Simulation summary

The reaction O-H* + Ru(EtCp)2 → O-Ru(EtCp)* + EtCpH (Ru(EtCp)2 = bis(ethylcyclopentadienyl)ruthenium) at a full inhibitor layer of phenylphosphonic acid (bound by PhPO3H2 + OH* → PC6H6O3* + H2O; 3.4 per nm²), less one molecule per cell, on a-SiO$_2$ with an OH site density of 4.1 sites/nm² (lateral cell area 1.45 nm², under 10 Pa of gas) was studied in transition-state theory on rev-vdW-DF2//r2SCAN+rVV10 (remark: not checked against measurements; from a constrained structure, not a true saddle; one patch of a glass that a learned potential made; the slab has a lower form; with estimated vibrations), where its activation energy for reaction out of the adsorbed state from the Arrhenius equation at 250 °C equals 2.48 eV, its log10 of the forward rate constant from the adsorbed state (s⁻¹) at 250 °C equals -12.8 and its log10 of the reactive sticking coefficient at 250 °C equals -25.9.